adsorbed HCHO → adsorbed HCO + adsorbed H on Rh(111) bearing 2.5 Me-amd ligands per nm², 1.57 nm² cell, Me-amd: N,N'-dimethylacetamidinate; harmonic transition-state theory on r²SCAN+rVV10//rev-vdW-DF2 (remark: the same calculation in rev-vdW-DF2 missed its lab check on clean surfaces' barriers; any barrier to entering the layer is left out; the slab's lower magnetic state isn't used); log10 of the reaction probability per collision from the gas (300 °C, if the layer doesn't block it) 0.0
reaction Ir(EtCp)(chd)* → Ir(cyclo[C(CHCH3)CHCHCHCH])(chd)* + H* on Ir(211) precovered with 5.5 H per nm², 1.82 nm² cell, chd: 1,3-cyclohexadiene; harmonic transition-state theory on optB88-vdW//rev-vdW-DF2 (remark: the same calculation in rev-vdW-DF2 missed its lab check on clean surfaces' barriers; may be too fast, as any rise to the separated fragments isn't counted); log10 of the reaction probability per collision from the gas (300 °C, if the layer doesn't block it) 0.0
transfer of one hydrogen atom from CH3CH2I* to the surface, leaving CH2CH2I*, on Ru(0001) initially covered with 1.9 Cp rings/nm², A = 1.59 nm²; harmonic transition-state theory on optB88-vdW//rev-vdW-DF2 (remark: the same calculation in rev-vdW-DF2 missed its lab check on clean surfaces' barriers; any barrier to entering the layer is left out; the saddle is mainly another motion than the bond's breaking; may be too fast, as any rise to the separated fragments isn't counted; a reactant or product has no intact minimum; further bonds break past the saddle); log10 of the reaction probability per collision from the gas (300 °C, if the layer doesn't block it) 0.0
surface reaction MoO2Br2_ads → MoO2Br_ads + Br_ads on Mo(110) with 23.2 × 10¹⁴ cm⁻² of preadsorbed B, A = 1.12 nm²; harmonic transition-state theory on optB88-vdW//rev-vdW-DF2 (remark: the same calculation in rev-vdW-DF2 missed its lab check on clean surfaces' barriers; the saddle has no imaginary mode on a rigid slab; may be too fast, as any rise to the separated fragments isn't counted); log10 of the reaction probability per collision from the gas (300 °C) 0.0
MoO2Cl2* → MoOCl2* + O* over Si-terminated Mo3Si(110) in the presence of 7.4 CH3 per nm², A = 1.35 nm²; harmonic transition-state theory on RPBE//rev-vdW-DF2 (remark: the layer has a lower arrangement that the search missed; the barrier may be far too high, as the path may not begin at the reactant's lowest pose; the layer rearranges into a higher form than its reference, and a lower one may exist; the barrier may be far too high, as the top wasn't joined to the reactant; no saddle, as the path falls straight to the products; may be too fast, as any rise to the separated fragments isn't counted); log10 of the reaction probability per collision from the gas (300 °C, if the layer doesn't block it) -27.7